crystal & space group & case & method & shortest Y–O bond length, q = 0 [Å] & Y off-site displacement, q = 0 [Å] \\
\hline
ZnInGaO4 & R3m & point defect Y_Ga & r²SCAN & 2.12 & 0.05 \\